First-principles data

| Formula | Space group | Method | Calculated VBM–CBM gap [eV] |
|---|---|---|---|
| BiRhMg₂ | P4/mmm, no. 123 | HSE06 | 0.00 |